DFT results

Q: What does rVV10 give for a selenium substitutional on oxygen (Se_{O}) (4-fold site) in CaIrO3 (Cmcm) (sublattice concentration 1/18)?
A: The D(E) averaged from about 0.4 eV below to about 0.4 eV above EF is 0.540 states/eV per atom.

Task: estimate the DD-RSH-CAM result for a tin substitutional on scandium (Sn_{Sc}) in ScSCl (Pmmn) (sublattice concentration 1/8) (remark: doubtful: the run may have ended in a false, metastable or unconverged electronic or spin state).
Answer: calculated maximum gap around the Fermi energy 1.446 eV, calculated E_gap (HOMO-LUMO) 0.000 eV, net μ_spin per cell 0.500 μB and max. atomic spin moment ms 0.164 μB

Task: estimate the r²SCAN+rVV10 result for CaNiPd3Ga6 (P-6m2).
Answer: D(E) averaged from about 0.4 eV below to about 0.4 eV above EF 0.339 states/eV per atom

Task: estimate the vdW-DF2 result for TaIrRh (P63/mmc).
Answer: D(E) averaged from about 0.2 eV below to about 0.2 eV above EF 0.736 states/eV per atom

Q: What does PBEsol give for a gold substitutional on silver (Au_{Ag}) in Ca2Ni3AgSb4 (P-4m2) (sublattice concentration 1/4)?
A: The D(E) averaged from about 0.4 eV below to about 0.4 eV above EF is 0.461 states/eV per atom.

Q: What does HSE06 give for NbPt6Ni2 (100) (C2/m) (d_slab = 5.5 Å)?
A: The calculated band-gap energy is 0.0 eV.

Q: What does r2SCAN give for CdGaAsS (11-20) (R3m) (d_slab = 8.1 Å)?
A: The ionization energy is 5.8 eV.

Q: What does r2SCAN give for LuPtAl (010) (Pnma) (d_slab = 8.7 Å)?
A: The mean NN distance is 2.625 Å, the slab thickness between the outermost nuclei is 6.564 Å and the shortest nearest-neighbor distance is 2.502 Å.